Rb2MoO2S2 [C2/c, no. 15], (001) facet, 4.2 Å thick by MGGAC -> electron affinity 2.72 eV
Na3NbSe4 [I-43m, no. 217], (001) facet, 18.4 Å thick by HSE06 hybrid DFT -> electron affinity 4.11 eV
RbScS2, (11-20) surface slab, ~10 Å thick by HSE06 hybrid DFT -> electron affinity 2.05 eV
CuCd2GaS4 [Cm, no. 8], (010) facet, 3.9 Å thick by HSE03 -> electron affinity 3.45 eV
sodium rhenate(VII) (NaReO4) [I41/a, no. 88], (001) facet, 8.7 Å thick by HSE06@PBE -> electron affinity 4.03 eV
BeZnS2 [Pmc21, no. 26], (010) facet, 18.8 Å thick by DFT (PBEsol) -> electron affinity 2.96 eV
Ag2CdSiS4 [I-42m, no. 121], (100) facet, 8.3 Å thick by DFT-LDA -> electron affinity 5.62 eV
Ag2HgSiSe3Te [Cm, no. 8], (010) facet, 4.2 Å thick by DFT (PBEsol) -> electron affinity 3.98 eV
HgP2 [P43212, no. 96], (001) facet, 9.8 Å thick by r2SCAN meta-GGA -> electron affinity 3.47 eV
ScBi3Se6 [P21/m, no. 11], (010) facet, 8.0 Å thick by HISS+SOC -> electron affinity 4.64 eV
Cs2CuAuI6 [I4/mmm, no. 139], (100) facet, 16.1 Å thick by r2SCAN meta-GGA -> electron affinity 5.05 eV
Pb2CdO2I2, sheet by DFT (PBEsol) -> electron affinity 3.12 eV